{"formula": "bare W(110) surface relative to amorphous SiO2 with 4.1 OH nm⁻²", "case": "initial uptake of Hf(NO3)4 after the inhibitor acetylacetone (enol) (100 Pa; a full layer wherever it stays), precursor at 10 Pa", "xc": "transition-state theory on optB88-vdW//r2SCAN+rVV10 (no better than guessing on published processes)", "remark": "r2SCAN+rVV10 missed its lab check on sticking probabilities; first steps on ideal surfaces, not a film's selectivity; one patch of a glass that a learned potential made; the limits are for a further step that takes 1 s or no time; the slab has a lower form; this approach missed its lab check on selectivity; uptake on W(110) may be too high", "lower limit of log10 r_uptake(W(110)) − log10 r_uptake(SiO2) at 150 °C": 0.0, "maximum log10 ratio of uptake rates, W(110) over SiO2, at 150 °C (upper bound)": 1.5}